First-principles data

Crystal, Space group, Method, Reflectance (450 nm) [%], Reflectance (550 nm) [%], Reflectance (633 nm) [%], Reflectance (650 nm) [%]
TbNi2B2C, #139, r²SCAN, 52, 49, 51, 51